Computed values

According to DFT (LDA), monoclinic InGaO3(001) (11.8 Å thick film) (remark: doubtful: it includes the strain energy of another functional's geometry) has a surface energy of 1.6 J/m2.

At the DFT-r2SCAN level, the (001) surface of γ-SnF2 (space group P41212) (10.2 Å film) (remark: doubtful: it includes the strain energy of another functional's geometry) shows a surface energy of 0.2 J/m2.